interstitial O in amorphous InGaZnO4 (cooled at 3 K/ps), at a site where it rests at charge 0 as a peroxide ion, with O bonded to Ga at 1.89 Å, In at 2.19 Å, and O bonded to Zn at 1.96 Å, In at 2.25 Å, Ga at 2.33 Å
functional: DD-PBE0
remark: a learned potential made the glass; not checked against measurements, and a related check on crystals missed; a single hole may be bound too weakly; one site in one model
transition level below conduction band (0/-1): 1.21 eV
transition level below conduction band (-1/-2): 1.96 eV
transition level above valence band (0/-1): 2.37 eV
transition level above valence band (-1/-2): 1.62 eV

F on O's site in amorphous In-Ga oxide (In:Ga = 3:1), at an O site originally bonded to Ga at 1.93 Å, Ga at 1.93 Å, In at 2.13 Å
functional: DD-PBE0
remark: a learned potential made the glass; not checked against measurements; one site in one model
transition level below conduction band (+1/-1): -1.62 eV

N_O defect in a-In-Ga-Zn-O with a cation ratio of In:Ga:Zn = 3:1:2, on the site of a host O formerly bound to In (2.10 Å), In (2.18 Å), In (2.21 Å) and In (2.27 Å)
functional: DD-PBE0
remark: a learned potential made the glass; not checked against measurements, and a related check on crystals missed; a single hole may be bound too weakly; one site in one model; includes a lasting rearrangement of the glass
transition level below conduction band (+1/0): 0.86 eV
transition level above valence band (+1/0): 2.16 eV

H at an interstitial site in amorphous In-Ga-Zn oxide (In:Ga:Zn = 2:1:2 at. ratio), 161-atom supercell, sample 1
functional: HSE06 (relaxed in HSE06)
remark: a learned potential made the glass; not checked against measurements; the RPA puts such levels lower in energy
transition level below conduction band (+1/-1, between each charge's most stable site, counting only the hydride at -1): -1.04 eV
transition level below conduction band (+1/-1, between each charge's most stable site): -0.67 eV

interstitial O in amorphous In-Ga-Zn oxide (In:Ga:Zn = 2:3:1), at a site where it rests at charge 0 as a peroxide ion, with O bonded to Ga at 1.94 Å, In at 2.12 Å, and O bonded to Ga at 2.00 Å, In at 2.61 Å
functional: HSE06
remark: a learned potential made the glass; not checked against measurements, and a related check on crystals missed; a single hole may be bound too weakly; one site in one model; includes a lasting rearrangement of the glass
transition level below conduction band (0/-1): 1.13 eV
transition level below conduction band (-1/-2): 1.84 eV
transition level above valence band (0/-1): 1.47 eV
transition level above valence band (-1/-2): 0.76 eV

amorphous gallium zinc oxide (Ga:Zn = 2:1) with self-trapped holes forming a peroxide defect of charge +2, in the few-Å vicinity of a VBM O atom, initially threefold coordinated (Ga 1.86 Å, Zn 1.88 Å, Zn 2.00 Å)
functional: HSE06 (relaxed in HSE06)
remark: a learned potential made the glass; not checked against measurements, and a related check on crystals missed; one site in one model; includes a lasting rearrangement of the glass
transition level below conduction band (+2/0): 2.40 eV
transition level above valence band (+2/0): 0.43 eV

N on O's site in amorphous In-Ga-Zn oxide (In:Ga:Zn = 2:1:3), at an O site originally bonded to Ga at 1.86 Å, Zn at 1.99 Å, Zn at 2.07 Å, In at 2.24 Å
functional: DD-PBE0
remark: a learned potential made the glass; not checked against measurements, and a related check on crystals missed; a single hole may be bound too weakly; one site in one model
transition level below conduction band (+1/0): 1.27 eV
transition level below conduction band (0/-1): 1.86 eV
transition level above valence band (+1/0): 1.76 eV
transition level above valence band (0/-1): 1.17 eV

O interstitial in amorphous In-Zn-O (In:Zn = 1:1), peroxide dumbbell when relaxed at charge 0, O–Zn 2.12 Å and O–In 2.19 Å at one end, O–In 2.25/2.34/2.55 Å at the other
functional: HISS
remark: a learned potential made the glass; not checked against measurements, and a related check on crystals missed; a single hole may be bound too weakly; one site in one model; includes a lasting rearrangement of the glass
transition level below conduction band (0/-1): 0.14 eV
transition level below conduction band (-1/-2): 1.47 eV
transition level above valence band (0/-1): 2.70 eV
transition level above valence band (-1/-2): 1.38 eV

O interstitial in amorphous Ga-Zn-O (Ga:Zn = 5:1), at a site where it rests at charge 0 as a peroxide ion, with O bonded to Ga at 1.90 Å, and O bonded to Ga at 1.92 Å, Ga at 2.01 Å
functional: HSE06 (relaxed in HSE06)
remark: a learned potential made the glass; not checked against measurements, and a related check on crystals missed; one site in one model
transition level below conduction band (0/-1): 1.26 eV
transition level below conduction band (-1/-2): 1.99 eV
transition level above valence band (0/-2): 1.78 eV
transition level above valence band (0/-1): 2.14 eV
transition level above valence band (-1/-2): 1.41 eV

peroxo species hosting self-trapped holes (charge state +2) in amorphous In-Ga-Zn-O (cation composition 4:2:3), in the few-Å vicinity of a VBM O atom, initially threefold coordinated (Zn 1.91 Å, In 2.11 Å, In 2.12 Å)
functional: HSE06
remark: a learned potential made the glass; not checked against measurements, and a related check on crystals missed; one site in one model
transition level below conduction band (+2/0): 1.49 eV
transition level above valence band (+2/0): 0.72 eV

H at an interstitial site in amorphous In-Ga-Zn oxide (In:Ga:Zn = 3:1:1 at. ratio), sample average
functional: r2SCAN
remark: a learned potential made the glass; not checked against measurements; the RPA puts such levels lower in energy
transition level below conduction band (+1/-1, between each charge's most stable site, counting only the hydride at -1): -1.30 eV

N_O defect in a-In-Ga-Zn-O with a cation ratio of In:Ga:Zn = 5:1:6, O site, original bond lengths 1.84 Å (Ga), 2.06 Å (In), 2.16 Å (In)
functional: HISS
remark: a learned potential made the glass; not checked against measurements, and a related check on crystals missed; one site in one model
transition level below conduction band (+1/-1): 1.36 eV
transition level above valence band (+1/-1): 1.76 eV